B2 rhodium aluminide, r2SCAN structure by HSE06 + Boltzmann transport with a constant mean free path (remark: not checked against measurements) -> transverse orbital magnetoresistance Δρ/ρ (averaged over three axes, with field times mean free path at 100 T nm) 0.68 %, transverse orbital magnetoresistance Δρ/ρ (averaged over three axes, with field times mean free path at 1000 T nm) 26 %, longitudinal orbital magnetoresistance Δρ/ρ (averaged over three axes, with field times mean free path at 100 T nm) 0.077 %, longitudinal orbital magnetoresistance Δρ/ρ (averaged over three axes, with field times mean free path at 1000 T nm) 1.5 %
Si vacancy with added 4 H near the interface of SiO2 on the polar faces of 4H-SiC, 3.2 Å into the 4H-SiC from interface 1, the Si face, (0001), of 4H-SiC against SiO2 by r²SCAN (remark: one site in one model; not checked against measurements) -> passivation reaction energy (negative if exothermic) exchanging atoms with H2 molecules (Fermi level at mid-gap of 4H-SiC) -6.41 eV
pristine (100) facet of Cu, ordered monolayer of the alkyne C10H18 (R-C≡CH → RCC* + ½ H2, R = octyl), 3.94 molecules per nm², 1 per cell by optB88-vdW on rev-vdW-DF2 geometries (remark: not checked against measurements) -> reaction energy per molecule (from the uncoated surface and the gas, negative if favourable) -1.83 eV
SiH₃I adsorbed on C49 TiSi₂(021) with Si termination (a < c < b setting) by RPBE//rev-vdW-DF2 (remark: the same calculation in rev-vdW-DF2 missed its lab check; some starts fell apart, so it may be short-lived) -> adsorption energy (negative if bound) 0.36 eV, formation energy (against SiH4(g), HI(g) and H2(g)) -0.25 eV
amorphous HfSiO4, one triplet O2 molecule, at one cell's bottleneck, in a ring of 4 Hf, 2 Si and 6 O atoms, centred 1.99 Å from the nearest atom of the undisturbed glass, closest contact O to O 2.45 Å by r2SCAN+rVV10 (remark: a learned potential made the glass; the search can miss sites where the gas takes an electron or reacts) -> length of the hop over the barrier 4.5 Å, largest net move of an atom of the glass in the hop over the barrier 0.3 Å, barrier of that single hop from its shallower side (at coarser settings) 0.47 eV, barrier of that single hop from its deeper side (at coarser settings) 0.80 eV
β-Si3N4 (P63/m), interstitial Ir, net spin 0 μB at charge -1 and 1 μB at charge -2 by HSE06 (remark: one charge is never the lowest (negative U); from an extrapolated curve; such barriers missed their lab check, and real ones can be far lower) -> Marcus capture barrier (electron capture at charge -1) 0.09 eV, Marcus capture barrier (hole capture at charge -2) 1.82 eV
InP (F-43m) at a substitutional C doping level of 3.1×10²⁰ cm⁻³ (P-site dopant fraction x = 1.56%), periodic array of neutral dopants, at the undoped r2SCAN+rVV10 lattice, no spin-orbit coupling by r²SCAN (remark: not checked against measurements) -> number of free holes per dopant 1
solution-phase Si–F scission by H₃PO₄ (halogen-etched silicon model cluster Si(SiH₃)₃–F, water as solvent), 3 further explicit waters, etchant at 1 mol/L, associative path by r2SCAN-D4/SMD//B3LYP-D4 (remark: this method missed its lab check) -> Gibbs energy of the reactant complex relative to the separated reactants (25 °C) 25.9 kJ/mol, Gibbs energy of the intermediate relative to the separated reactants (adduct, 25 °C) 50.8 kJ/mol, Gibbs energy of the second transition state relative to the separated reactants (Si-F breaks and H transfer, 25 °C) 64.2 kJ/mol, Gibbs energy of the product complex relative to the separated reactants (25 °C) 19.3 kJ/mol
In₂O₃ in the amorphous state, O atom (bonded to 4 In at 2.06 to 2.26 Å), defect-free, quenched sample 2 by LAK on r2SCAN geometries (remark: such values missed their lab check; a learned potential made the glass) -> quadrupole coupling C_Q of ¹⁷O -3.22 MHz
silicon (100) surface in the 2×1 reconstruction with one fluorine atom bonded to each dimer atom, C atom (bonded to 3 H and N; one of 2 alike) of intact adsorbed HNMe2, coverage 0.85 per nm² by HSE06 ΔSCF on r2SCAN+rVV10 geometries (remark: not checked against measurements) -> core-level C 1s binding-energy shift (relative to C bonded to 3 H and N in gaseous HNMe2) 0.44 eV
amorphous Al₂O₃ surface with an OH density of 7.2 nm⁻², SiHCl3 adsorbed, 1.11 nm² cell by rev-vdW-DF2//r2SCAN+rVV10 (remark: not checked against measurements; includes a surface proton's move; one patch of a glass that a learned potential made; the slab has a lower form) -> molecular adsorption energy (negative if bound) -0.85 eV
HfO₂ in the amorphous state, one Ne atom, at one cell's bottleneck, in a ring of 4 Hf and 4 O atoms, centred 1.37 Å from the nearest atom of the undisturbed glass, closest contact Ne to O 2.12 Å by r2SCAN on r2SCAN+rVV10 geometries (remark: not checked against measurements; a learned potential made the glass; bonds of the glass change) -> barrier to permeation (highest point of the easiest path through the glass, relative to the free gas) 3.83 eV, barrier to diffusion (highest point of the easiest path through the glass, relative to the lowest site) 3.00 eV